Simulation summary

Sr$_2$Ga$_2$S$_5$ (strontium gallium sulfide) (space group Pbca, no. 61) by DFT-HSE06 → calculated lowest direct bandgap 3.72 eV, calculated E$_g$ (with SOC) 3.71 eV
Cs$_2$LiTi$_3$F$_{12}$ (cesium lithium titanium fluoride) (space group R$\bar{3}$m, no. 166) by r2SCAN+U → calculated lowest direct bandgap 2.03 eV